Na$_{2}$Zn$_{3}$F$_{8}$ (C2/m)
functional: r²SCAN
formation enthalpy: -2.71 eV/atom

ε-hafnium dihydride (I4/mmm)
functional: r²SCAN
calculated electronic band gap: 0.00 eV

Hf6Ni16Ge7 (Fm-3m), (110) surface, no spin
functional: r²SCAN
surface energy σ: 2.05 J/m²

MnNi$_{3}$Ga (Amm2)
functional: r²SCAN
V/N: 11.6 Å³/atom

ZrMn$_{4}$Al$_{8}$ (I4/mmm)
functional: r2SCAN, from the Fermi surface
average plasma frequency: 3.39 eV

(100)-oriented BiInS surface (C2/m)
functional: r2SCAN+rVV10
surface energy σ: 0.18 J/m²

(203)-oriented CaZr$_{2}$N$_{3}$ surface (Pnma)
functional: r²SCAN
workfunction: 1.92 eV

In$_{31}$ZrTe$_{16}$S$_{32}$ (Cm)
functional: r2SCAN+rVV10
density: 4.50 g/cm³
formation energy ΔE$_{cp}$ relative to the most competing phases: 66 meV/atom
cohesive energy: 3.46 eV/atom

Ag$_{3}$BiTe$_{3}$ (R$\bar{3}$)
functional: r²SCAN
high-frequency dielectric constant ε$_{∞}$ (r2SCAN): 20.07

(01$\bar{1}$2)-oriented TmBiO$_{3}$ surface (R3c)
functional: r²SCAN
surface energy σ: 0.78 J/m²

FeGa$_{11}$Se$_{30}$ (P1)
functional: r2SCAN+rVV10
V/N: 25.0 Å³/atom

(11$\bar{1}$)-oriented Mg$_{16}$Hf$_{7}$NbO$_{32}$ surface (C2/m)
functional: r²SCAN
surface energy σ: 1.29 J/m²